DFT results

With AM05, we obtain for Mo2Co3Ag (P-6m2) an average DOS within approximately ±0.2 eV of the Fermi level of 1.051 states/eV per atom, a spin polarization near the Fermi level of -8.55 % and a highest spin moment of any atom of 0.910 Bohr magnetons.
With SevenNet-l3i5 (machine-learned potential), we obtain for In1 Li1 Pd1 Zr1 (#216) a formation energy of -0.6 eV per atom.
Calculations on B1 In3 P2 Sb2 (#8) with PET-OMAD-S (machine-learned potential) (remark: without LO-TO splitting) yield a maximum zone-center phonon frequency (no LO-TO splitting) of 533 1/cm.
Calculations on N1 Sc2 Si2 Y2 (#139) (on the lattice of Y2Sc2Ge2N) with BEEF-vdW yield a calculated band-gap energy of 0.0 eV.
With HISS, we obtain for Ti4Ru (R-3m) an elastic modulus C33 of 371.5 GPa, an elastic modulus C44 of 82.05 GPa, a VRH Poisson's ratio of 0.265, a speed of sound (longitudinal, polycrystalline) of 6.901 km s⁻¹, a v_t (polycrystal) of 3.901 km s⁻¹ and an elastic Debye temperature θ_D of 515.0 K.
Calculations on CaOCl (C2/m) with optB88-vdW yield an atomic volume of 20 Å^3/atom.
With GAM, we obtain for ScAlN2 (R-3m) a calculated minimum direct energy gap of 2.402 eV.
With hybrid DFT (HSE06), we obtain for Rb2PdOSe (Imm2) (+1.8% shear strain between [010] and [001]) a calculated minimum direct energy gap of 2.798 eV, a strain-induced change in total energy of 0.141 meV/atom and a shear stress component of 0.104 GPa.